Simulation summary

At the r²SCAN with HSE06 band edges level, vanadium on the Zr site in ZrCu2Na2S4 (C2/m, #12) (remark: further charges may be stable) shows a unpaired electrons (charge -1) of 2.
At the r²SCAN+rVV10 with HSE06 band edges level, O on the P site in CuPt-ordered InAs0.5P0.5 (R3m, #160) shows a unpaired electrons (charge +1) of 0.00 and a unpaired electrons (charge 0) of 1.
According to r²SCAN+U+rVV10, NiSeO3 (C2/m, #12) has a volume of 12.9 Å³/atom.
According to r2SCAN, a HfOS(110) slab (P2_13, #198) (terminated by S over HfOS) has a filled surface states above valence top of 0.13 eV and a tensile surface stress averaged over directions of 1.1 N/m.
At the r2SCAN level, an AlScGe(010) slab (Cmcm, #63) (terminated by a half layer of Al over Ge) shows a surface energy of 1.31 J/m2.
According to r²SCAN with HSE06 band edges, Li on the Mg site in GaMg2CuSe4 (I-42m, #121) (remark: further charges may be stable) has a transition level above valence band (0/-1) of 0.49 eV and a transition level below conduction band (0/-1) of 1.72 eV.
At the r²SCAN+rVV10 level, the (10-17) surface of Sb4Te3 (R-3m) (ending in SbTe over Sb2Te) shows a tensile surface stress averaged over directions of 0.0 N/m.
At the r²SCAN with HSE06 band edges level, a S vacancy in RhBiS (P2_13, #198) (at the allowed chemical potentials that minimize its formation energy) shows a formation energy with Fermi level at valence band top (charge 0) of 1.69 eV.
According to HSE06, a Sr5Sb3F(112) slab (I4/mcm, #140) (terminated by Sb over Sr, from the bulk band edges) has an ionization energy of 3.61 eV.
At the r²SCAN with HSE06 band edges level, a Ca vacancy in Ca7LiGe3H3 (Pnma, #62) (crystallographic site 8d, x/a = 0.09, y/b = 0.11, z/c = 0.94) (remark: further charges may be stable) shows a unpaired electrons (charge -1) of 1 and a unpaired electrons (charge -2) of 0.00.
According to DD-RSH-CAM, F on Te's site in Cu2ZnSiTe3S (Cm) (site 2a at 0.62 0 0.21) has a transition level above valence band (+1/0) of 1.27 eV and a transition level below conduction band (+1/0) of 0.02 eV.
According to r²SCAN+U, a TiNa2Cl4(011) slab (Pbam, #55) (terminated by NaCl over Cl, from the bulk band edges) has an ionization energy of 4.42 eV.
At the r²SCAN+rVV10 level, the (100) surface of Hg2CdSeS2 (Cmc21) (ending in HgS over CdSe, from the bulk band edges) shows an electron affinity of 4.95 eV.
According to r²SCAN with HSE06 band edges, an Al interstitial in ordered Ga0.25Al0.75N (P-43m, #215) (at the allowed chemical potentials that minimize its formation energy) has a formation energy with Fermi level in mid gap of 5.83 eV.
At the r²SCAN+rVV10 level, a Bi2Eu3S4F4(001) slab (I4/mmm, #139) (terminated by BiS over S) shows a surface energy of 0.33 J/m2.
According to r²SCAN+rVV10, a Cd2Ba2Sb3(111) slab (C2/m, #12) (terminated by Ba over Cd, from the bulk band edges) has an electron affinity of 2.81 eV.
According to r2SCAN, a neutral Cr vacancy in rock-salt CrN (Fm-3m, #225) (Cr-rich) has a formation energy of 3.72 eV.
At the HSE06 level, a Nb3YS6(10-11) slab (P6_3/mcm, #193) (terminated by Nb over S, S, Nb, S and Y, from the bulk band edges) shows an electron affinity of 3.15 eV.
At the r2SCAN level, Mo2Sr5N7 (P-1, #2) shows a nearest neighbours (Mo–N) of 1.82 Å and a nearest neighbours (Sr–N) of 2.55 Å.
At the r2SCAN level, a lacunar spinel Nb4GaS8(100) slab (terminated by 4 S over 2 Nb) shows a tensile surface stress averaged over directions of 1.0 N/m.
According to r²SCAN+rVV10 with HSE06 band edges, Sb on the Sn site in Sn2Ca5As6 (Pbam, #55) has an emission width at 300 K (hole capture at charge 0) of 0.26 eV.
At the HSE06 level, a Ga2SrTe4(001) slab (Cccm, #66) (terminated by a half layer of Sr over Te, from the bulk band edges) shows an electron affinity of 3.17 eV.
At the r²SCAN with HSE06 band edges level, O on F's site in RbZnBe3F9 (P-6c2) (site 6k at 0.42 0.28 0.25, in the growth that favours it most) shows a formation energy with Fermi level in mid gap of 1.91 eV.
At the r2SCAN level, an InIrDy(10-10) slab (P-62m, #189) (terminated by Dy over Ir) shows a work function of 3.27 eV.
According to r2SCAN, a RuTmGe(101) slab (Pnma, #62) (terminated by TmGe over Tm) has a work function of 3.22 eV.
At the r²SCAN+U level, a random substitutional alloy of CaV0.25Zr0.75O3 (Pnma, #62) shows a mean sizes of spin moments in atomic spheres (V) of 0.78 μB.
According to HSE06, Zr on the Sc site in wolframite-type TaScO4 (P2/c, #13) has a transition level above valence band (+1/0) of 5.32 eV, a transition level below conduction band (+1/0) of 0.50 eV, a transition level above valence band (0/-1) of 5.74 eV and a transition level below conduction band (0/-1) of 0.08 eV.
At the r²SCAN+rVV10 with HSE06 band edges level, interstitial Ag in Ag3NbS4 (P-43m) shows a unpaired electrons (charge +1) of 0.00 and a unpaired electrons (charge 0) of 1.
At the HSE06 level, the (10-1) surface of BaV4O9 (P2/c) (ending in O over O, from the bulk band edges) shows an electron affinity of 4.22 eV.
According to r²SCAN+rVV10, a SrBa2As4(100) slab (Fdd2, #43) (terminated by As over As and Ba2Sr) has a filled surface states above valence top of 0.37 eV and a tensile surface stress averaged over directions of -0.9 N/m.
At the r²SCAN+rVV10 with HSE06 band edges level, Sb vacancy in In3AlSb4 (I-42m) (in the growth that favours it most) (remark: further charges may be stable) shows a formation energy with Fermi level at valence band top (charge +3) of 2.43 eV, a formation energy with Fermi level at valence band top (charge +2) of 2.40 eV, a formation energy with Fermi level at valence band top (charge +1) of 1.93 eV, a formation energy with Fermi level at valence band top (charge 0) of 2.39 eV, a formation energy with Fermi level at valence band top (charge -1) of 2.82 eV and a formation energy with Fermi level at valence band top (charge -2) of 3.70 eV.
At the r²SCAN+U level, the (100) surface of CuNiO2 (C2/m) (ending in O over CuNi, from the bulk band edges) shows an ionization energy of 5.10 eV.